formula & symmetry & case & functional & remark & highest-frequency Γ mode without LO–TO splitting [1/cm] \\
\hline
V$_3$ZrC$_4$ & Pmm2, No. 25 & - & PET-OMat-S (machine-learned potential) & doubtful: it relaxed to a cell whose proportions differ from the given one's by over 8%; without LO-TO splitting & 682 \\
Mg$_2$Hg$_2$Se$_3$Te & P$\bar{4}$m2, No. 115 & +1.6% isotropic strain within the (100) plane & DFT (PBEsol) & doubtful: differences from other cells or methods may come from unequal k-meshes, smearings or other settings; without LO-TO splitting & 284 \\
Ag$_2$BaBr$_8$ & I422, No. 97 & -1% uniaxial strain parallel to [110] & DFT (PBEsol) & without LO-TO splitting & 218 \\
TiSiO$_4$ & P6$_3$mc, No. 186 & - & r2SCAN meta-GGA & without LO-TO splitting & 1149 \\
RuPbTeO$_6$ & P312, No. 149 & +1% isotropic strain within the (0001) plane & SevenNet-0 (machine-learned potential) & without LO-TO splitting & 556 \\
AlAgS$_2$ & Pna2$_1$, No. 33 & - & r2SCAN meta-GGA & without LO-TO splitting & 462 \\
Ti3Sn & Pm-3m & +0.5% uniaxial strain along [111] & r2SCAN meta-GGA & without LO-TO splitting & 251 \\
InAlN2 & P3m1 & at 2 GPa & r2SCAN meta-GGA & without LO-TO splitting & 738 \\